DFT results

## the first transition state in the aqueous oxidation of the Si-As bond of Si(OH)3-AsH2 (a cluster model of arsenic-doped silicon) by peracetic acid, 3 further explicit waters, etchant at 1 mol/L, multistep oxidation; at this point: As-O forms and O-O breaks
B3LYP-D4/C-PCM results
Si–As(leaving group) distance: 2.376 Å
unsigned wavenumber of the imaginary mode: 502 cm^-1

## TiGe₂ in No. 70, slip by [010] on (001), 2.19 Å gap between the atomic planes sheared past each other, unit cell with b < a < c
PBEsol on r2SCAN geometries results
remark: not checked against measurements
unstable stacking fault energy γ_usf with relaxation only normal to the slip plane: 1590 mJ/m²

## alpha-quartz SiO₂ in No. 154, beryllium-for-silicon substitution, μ_tot(q = +1) = 1 μB, μ_tot(q = 0) = 0 μB
HSE06 results
remark: the same atoms are lower as another defect; the spin is unsure; from an extrapolated curve; such barriers missed their lab check, and real ones can be far lower
classical hole trapping barrier from configuration-coordinate potential energy curves, defect charge 0 before capture: 0.04 eV
hole capture barrier from Marcus theory (initial charge state 0): 0.06 eV

## an isolated pair of neutral As and Pd atoms, lowest electronic state found, relative to the separate atoms
scalar-relativistic CCSD(T) results
remark: not checked against measurements
interatomic potential energy U(r) at r = 1.6 Å: 7.213 eV
interatomic potential energy U(r) at r = 1.8 Å: 0.940 eV
interatomic potential energy U(r) at r = 2 Å: -1.225 eV
interatomic potential energy U(r) at r = 2.2 Å: -1.664 eV

## adsorbed CH₂CH(CH)O on Ir(211)
rev-vdW-DF2 results
adsorbate net charge from Bader charge analysis: -0.71 e
work function change upon adsorption at one adsorbate per 1.09 nm²: -0.44 eV
ω_max of the adsorbate (harmonic): 2993 cm^-1

## Si, complex formed by arsenic at a substitutional site and nitrogen in an interstitial position, defect charge 0, Cs point symmetry
HSE06 at r2SCAN's lattice results
mean bond length d_N–Si from the defect N to its 2 nearest Si atoms (64-atom host supercell, 1×1×1 k-mesh): 1.715 Å

## HfO₂(-111) (monoclinic, clean surface), C atom (bonded to 3 H and Si; one of 6 alike) of intact adsorbed SiMe3(NHSiMe3), adsorbed at an areal density of 0.76/nm²
HSE06 ΔSCF on r2SCAN+rVV10 geometries results
remark: its lab check passed, but had no case like this; at best metastable, as a reacted form is lower
binding energy E_b of the carbon 1s level with respect to the vacuum level of the surface without adsorbates (calibrated to one measured line): 289.90 eV

## a-Si₃N₄ with an areal density of 4.3 per nm² for NH₂ and 4.3 per nm² for NH, reaction NH2* + benzotriazole → C6H4N3* + NH3, at a gas pressure of 10 Pa, in a 1.16 nm² simulation cell
transition-state theory on HSE06-D3(BJ)//r2SCAN+rVV10 results
remark: r2SCAN+rVV10 missed its lab check on sticking probabilities; its edge-sharing tetrahedra may be unusually reactive; one patch of a glass that a learned potential made; the saddle may be that of another motion; the slab has a lower form
log10(r_net / s⁻¹) per site at 150 °C, competing reactions neglected: -2.5
log10(r_net / s⁻¹) per site at 250 °C, competing reactions neglected: -1.9
log10(r_net / s⁻¹) per site at 350 °C, competing reactions neglected: -1.6
log10(r_net / s⁻¹) per site at 450 °C, competing reactions neglected: -1.4

## SiO₂/Si(110) interface, Si dangling bond (backed by three Si, a centre of the Pb family) near the interface, 0.9 Å deep in Si, measured from interface 2
r²SCAN results
remark: one site in one model; one charge is only metastable; the same calculation in HSE06 failed its lab check
E_t − E_v (+1/0), Si: -0.07 eV
E_t − E_v (0/-1), Si: 0.88 eV

## Cl/Pd(110) with 14.0 Cl atoms nm⁻² adsorbed on the originally clean surface, cell area 0.86 nm²
RPBE//r2SCAN+rVV10 results
remark: a rebuilt layer, which a real surface needn't reach; its electronic state is in doubt; r2SCAN+rVV10 missed its lab check on level shifts; r2SCAN+rVV10's magnetism here may be an artefact
WF: 5.91 eV
work function change upon surface modification: 1.35 eV

## single Ti atom on freestanding 1H-phase MoS₂ monolayer with two S vacancies on opposite faces at nearest sites, at the site where it adsorbs
r2SCAN+rVV10 results
Bader partial charge of titanium: 1.17 e
atomic moment of titanium by Hirshfeld analysis: 0.00 μ_B
total magnetic moment: 0 μ_B
nearest-neighbor Ti–Mo distance: 2.55 Å

## α-Al₂O₃, iron in an interstitial position, charge +1, spin 3/2, about Ci symmetry, nucleus: Fe with 6 O at 2.06 to 2.08 Å and 2 Al at 2.19 Å, part of the defect and with the most spin
DD-PBE0 on HSE06 geometries results
remark: transition-metal guests' couplings missed their lab check; the orbital term is left out, and may be large
isotropic component of the ⁵⁷Fe A tensor: -23.4 MHz
anisotropic ⁵⁷Fe hyperfine coupling constant b (A∥ = a + 2b): -5.44 MHz

## wurtzite GaN alloyed with La at 16.7% of the cation sites, (0001) layer biaxially strained by +3%, one quasi-random Ga₄₀La₈N₄₈ structure, one polar domain
r²SCAN results
remark: the same calculation in r2SCAN+rVV10 missed its lab check
effective piezoelectric coefficient d33,f of a clamped film along the film normal: 4.69 pm/V

## a-InGaZnO (In:Ga:Zn = 1:2:1), Ga atom (bonded to 4 O; 2.95 Å from the defect) at interstitial H (charge +1; as a hydroxyl; nearest metals Ga at 2.5 Å, In at 2.7 Å, Zn at 2.7 Å, In at 2.9 Å and Ga at 2.9 Å)
r²SCAN results
remark: such values missed their lab check; a learned potential made the glass
C_Q (e²qQ/h) of ⁷¹Ga: 13.6 MHz
quadrupolar asymmetry: 0.26

## the 180° domain wall on (10-10) in wurtzite ZnS, the zigzag inversion boundary IDB*, at +2% biaxial strain across the polar axis
r2SCAN+rVV10 results
remark: this method missed its lab check
expansion perpendicular to the domain wall: 8 pm

## the gas-phase reaction Ta(tBu)Cl4 → TaCl4 + tBu
a collision-limit estimate on ωB97M-V//PBE0-D3(BJ) results
remark: not checked against measurements
upper limit of log10 k∞ (k∞ in s⁻¹) at 200 °C: 1.1
upper limit of log10 k∞ (k∞ in s⁻¹) at 300 °C: 4.3
upper limit of log10 k∞ (k∞ in s⁻¹) at 400 °C: 6.5